AsGaInP (I2₁2₁2₁); PBE; harmonic mean of the directional hole effective masses: 0.083 m_0; G_H: 35.56 GPa; Hill-averaged Young's modulus: 89.20 GPa; isotropic Poisson ratio (VRH): 0.254; Vickers hardness (empirical model): 5.370 GPa